a-GaZnO (Ga:Zn = 1:1), Zn atom (bonded to 4 O; 3.84 Å from the defect) at an O vacancy (charge 0; the missing O was bonded to 3 Ga; nearest metals Ga at 1.5 Å, Ga at 1.9 Å, Ga at 2.1 Å, Zn at 3.2 Å and Zn at 3.6 Å) by r2SCAN meta-GGA (remark: such values missed their lab check; a learned potential made the glass; includes a lasting rearrangement of the glass; the sign means little, as η is near 1) -> QCC C_Q for Zn-67 -28.8 MHz, asymmetry ηQ of the quadrupole coupling tensor 0.95
F-adsorbed ZrN(100) (θ = 19.1 F/nm², initially adsorbate-free surface), removal of one surface atom as ZrF(g), simulation cell with a 0.84 nm² cross-section parallel to the surface by rev-vdW-DF2//r2SCAN+rVV10 (remark: not checked against measurements; a rebuilt layer, which a real surface needn't reach; an upper bound; the slab may be too thin) -> removal energy at the easiest site found, with any ligands taken from the surface 10.04 eV
antiparallel bilayer of CdI2-type ZnCl2 on GaS sliding from AbbA BaC to AbbA CbA stacking, site letters run upward, cations lowercase and anions uppercase, layers constrained to equal in-plane lattice constants by DFT-LDA (remark: not checked against measurements; the LDA lacks long-range dispersion) -> interlayer binding energy (in AbbA BaC stacking) 7.56 meV/Å²
aqueous complexation reaction [Mn(H2O)6]³⁺ + H2PO4⁻ = [Mn(H2PO4)(H2O)5]²⁺ + H2O, ligand, in any protonation state: phosphate by r2SCAN-D4/SMD//B3LYP-D4 with 12 explicit outer waters (remark: the same calculation in ωB97M-V/SMD missed its lab check; the method's mean absolute error on like measurements is 2.9 log units) -> log10 of the stability constant at 25 °C 1.4
AlSc (Pm-3m), Sc-site Bi (Bi_Sc) by r2SCAN meta-GGA (remark: not checked against measurements; may not be converged with the cell's size) -> defect formation energy of dissolved Bi, chemical potentials fixed by bulk Bi and bulk Sc 2.51 eV
gaseous WO(OH), name: hydroxooxotungsten by binary-encounter-Bethe (BEB) theory on G0W0 levels//ωB97X-D3(BJ) (remark: not checked against measurements) -> Maxwellian electron-impact ionization rate coefficient at Te = 2 eV 3.9e-16 m³/s, Maxwellian electron-impact ionization rate coefficient at Te = 3 eV 2.7e-15 m³/s, Maxwellian electron-impact ionization rate coefficient at Te = 5 eV 1.5e-14 m³/s, Maxwellian electron-impact ionization rate coefficient at Te = 10 eV 6.9e-14 m³/s
isolated Co adatom on Mo(211) by r2SCAN+rVV10 (remark: this method missed its lab check on barriers; functionals disagree on its spin; the slab's magnetism may be an artefact) -> lowest hopping diffusion barrier 0.395 eV, second-lowest directional hopping barrier for surface diffusion 1.447 eV, Ea (exchange mechanism, adatom with surface atom) 1.593 eV
O-doped 4H-SiC (P6₃mc, 1.56% of Si sites substituted, 7.6×10²⁰ cm⁻³), neutral periodic dopants at a hexagonal site (4 C neighbours), undoped r2SCAN lattice, m site symmetry, no spin-orbit by LAK on r2SCAN geometries (remark: not checked against measurements; another form is close in energy, and other methods may prefer it) -> proportion of the CBM wavefunction residing on O 0.5 %, conduction band edge spin splitting (minority minus majority) 0.013 eV
Sc-doped antipolar orthorhombic Pbca HfO2 with 6.25% Sc on the cation sites and 1.56% charge-compensating O vacancies on the O sites, epitaxially strained to the (001) plane of the polar phase at +1% biaxial strain, in its own lowest-energy orientation, single Hf30Sc2O63 SQS by r2SCAN+rVV10 -> volume per cation 33.18 Å^3, mean in-plane stress (tensile positive) 3.1 GPa
bare Rh(111), band of the N-N stretch of NH2 bonded to N and Rh (mixed with the wag of NH2 bonded to N and Rh; one mode per cell) at the reacting site after the step N2H4 → NHNH2* + H* (N2H4 dissociates at a bond to H), 1.0 nm² cell by rev-vdW-DF2 (remark: the product may have lower forms) -> average bond length for the stretching mode 1.446 Å
a-InGaO (In:Ga = 1:5), In atom (bonded to 5 O and 1 H; to 6 O without the defect; 1.97 Å from the defect) at an O vacancy holding one H (charge +1; as H on metal; the missing O was bonded to 1 In and 2 Ga; nearest metals Ga at 1.7 Å, In at 2.1 Å, Ga at 2.3 Å, Ga at 3.2 Å and Ga at 3.4 Å) by LAK on r2SCAN geometries (remark: such values missed their lab check, which had only other elements; a learned potential made the glass) -> ¹¹⁵In quadrupole coupling C_Q (eQV_zz/h) 343 MHz
wurtzite GaN (P63mc), As on N's site next to a vacancy of N, net spin 1 μB at charge +2 and 0 μB at charge +1 by r2SCAN meta-GGA (remark: one charge is never the lowest (negative U); one charge would lose its carrier to a band) -> total mass-weighted distortion ΔQ (+2/+1) 2.89 amu^½ Å, largest single-atom relaxation between charge states +2 and +1 0.19 Å
the gas-phase ligand exchange Ru(EtCp)(dmpd) + AlCl3 → Ru(EtCp)Cl + Al(dmpd)Cl2, dmpd: 2,4-dimethylpentadienyl by ωB97X-D3(BJ) -> ΔS_rxn at 298 K and 1 bar 52.7 J/(mol K), zero-point energy correction to the reaction enthalpy -5.6 kJ mol⁻¹
gaseous AuBr3, name: gold tribromide by PBE0-D3(BJ)//ωB97X-D3(BJ) -> adiabatic electron affinity (EA_a) 4.34 eV
OH-terminated α-cristobalite SiO2(101) with 4.9 single Si-OH groups per nm², band of the symmetric N-C stretch of CH3 bonded to N (2 modes per cell) at the reacting site after the step O-Mo(NMe2)3* → O-MoH(NMe2)2* + MeN=CH2 (earlier: Mo(NMe2)4 binds at O-H and loses NMe2 as HNMe2), cell covering 1.6 square nanometres by rev-vdW-DF2 (remark: the product may have lower forms) -> average bond length for the stretching mode 1.464 Å
zinc-blende InP (F-43m), Be–P complex (Be_In–P_In), charge -1, Cs symmetry, local vibrational mode: the 10th highest of 13 found about its light atoms, in a phonon gap by r2SCAN meta-GGA (remark: further local modes may be missing; the cell may be too small) -> squared amplitude of the normalised mass-weighted eigenvector on a P atom 2.26 Å from the defect Be, smaller of 2 such values 0.03